GGA-PBE run on beta-molybdenum disilicide (P6₂22), (0001)-oriented surface, 11.0 Å thin film finished: work function = 4.2 eV; vs expt.: MoSi2 (I4/mmm): work function 4.73 eV